| Compound | Symmetry | Method | Result |
|---|---|---|---|
| In2Se3Zr | P21/m | the study of doping limits (r2SCAN+rVV10, against HSE06's band edges) | n-type doping limit below the conduction-band bottom -0.11 eV; p-type doping limit above the valence-band top -0.14 eV; lower doping limit -0.14 eV |
| MgGeAs2 | I-42d | the study of doping limits (r2SCAN, against HSE06's band edges) | n-type doping limit below the conduction-band bottom 0.09 eV; p-type doping limit above the valence-band top 0.14 eV |
| Ga2GeSe | I-42d | the study of doping limits (r2SCAN, against HSE06's band edges) | n-type doping limit below the conduction-band bottom 0.15 eV; p-type doping limit above the valence-band top 0.14 eV |
| Ruddlesden-Popper Ba2O4Zr | I4/mmm | the study of doping limits (r2SCAN, against HSE06's band edges) | n-type doping limit below the conduction-band bottom -0.45 eV; p-type doping limit above the valence-band top 0.86 eV; lower doping limit -0.45 eV |
| pyrochlore O7Tb2Zr2 | - | the study of doping limits (r2SCAN, against HSE06's band edges) | n-type doping limit below the conduction-band bottom 0.71 eV |
| Ba2N2Zn | I4/mmm | the study of doping limits (r2SCAN, against HSE06's band edges) | n-type doping limit below the conduction-band bottom -0.73 eV; p-type doping limit above the valence-band top 0.94 eV |
| ordered ZrI1.5Cl1.5 | Amm2 | the study of doping limits (r2SCAN+rVV10, against HSE06's band edges) | n-type doping limit below the conduction-band bottom 0.285 eV |
| Nd2Hf2O7 | Fd-3m | the study of doping limits (r2SCAN, against HSE06's band edges) | n-type doping limit below the conduction-band bottom 0.61 eV; p-type doping limit above the valence-band top 1.24 eV |
| As2Ca3Pd | Pnma | the study of doping limits (r2SCAN+rVV10, against HSE06's band edges) | n-type doping limit below the conduction-band bottom -0.28 eV; p-type doping limit above the valence-band top -0.89 eV; lower doping limit -0.89 eV |
| KCuO2 | Cmcm | the study of doping limits (r2SCAN, against HSE06's band edges) | n-type doping limit below the conduction-band bottom -1.01 eV; p-type doping limit above the valence-band top 1.17 eV |
| O10Sn3Ti2 | Cmm2 | the study of doping limits (r2SCAN, against HSE06's band edges) | n-type doping limit below the conduction-band bottom -0.13 eV; p-type doping limit above the valence-band top 1.43 eV |
| perovskite GaO3Y | - | the study of doping limits (r2SCAN, against HSE06's band edges) | n-type doping limit below the conduction-band bottom 1.23 eV; p-type doping limit above the valence-band top 1.15 eV |
| Cu2S2SiTe2Zn | Fmm2 | the study of doping limits (r2SCAN+rVV10, against HSE06's band edges) | n-type doping limit below the conduction-band bottom 0.85 eV; p-type doping limit above the valence-band top -0.39 eV; lower doping limit -0.39 eV |
| O11Te4Y2 | C2/c | the study of doping limits (r2SCAN, against HSE06's band edges) | n-type doping limit below the conduction-band bottom 1.65 eV; p-type doping limit above the valence-band top 1.27 eV |
| ClISn | Pnma | the study of doping limits (r2SCAN+rVV10, against HSE06's band edges) | n-type doping limit below the conduction-band bottom 1.196 eV; p-type doping limit above the valence-band top 0.42 eV |
| P2S6Sn | R3 | the study of doping limits (r2SCAN+rVV10, against HSE06's band edges) | n-type doping limit below the conduction-band bottom -0.34 eV |
| As3Mg2PSi2 | C2 | the study of doping limits (r2SCAN, against HSE06's band edges) | n-type doping limit below the conduction-band bottom -0.05 eV; p-type doping limit above the valence-band top 0.12 eV; higher doping limit 0.12 eV |
| La2O2Te | I4/mmm | the study of doping limits (r2SCAN, against HSE06's band edges) | n-type doping limit below the conduction-band bottom -0.74 eV; p-type doping limit above the valence-band top -0.29 eV; lower doping limit -0.74 eV |
| ordered GeSe0.75S0.25 | Pmn21 | the study of doping limits (r2SCAN, against HSE06's band edges) | n-type doping limit below the conduction-band bottom 0.93 eV; p-type doping limit above the valence-band top -0.23 eV; lower doping limit -0.23 eV |
| anhydrite (calcium sulphate) | Cmcm | the study of doping limits (r2SCAN, against HSE06's band edges) | n-type doping limit below the conduction-band bottom 2.52 eV; p-type doping limit above the valence-band top 0.48 eV |
| Mg2P2Zn | P3m1 | the study of doping limits (r2SCAN, against HSE06's band edges) | n-type doping limit below the conduction-band bottom 0.35 eV; p-type doping limit above the valence-band top -0.04 eV; higher doping limit 0.35 eV |
| orthorhombic La2O5Ti | - | the study of doping limits (r2SCAN, against HSE06's band edges) | n-type doping limit below the conduction-band bottom 0.25 eV; p-type doping limit above the valence-band top 1.72 eV |
| MgB12C2 | Imma | the study of doping limits (r2SCAN+rVV10, against HSE06's band edges) | n-type doping limit below the conduction-band bottom 0.53 eV; p-type doping limit above the valence-band top -0.01 eV |
| Ca5O6Sr | C2/m | the study of doping limits (r2SCAN, against HSE06's band edges) | n-type doping limit below the conduction-band bottom 0.03 eV; p-type doping limit above the valence-band top 0.06 eV |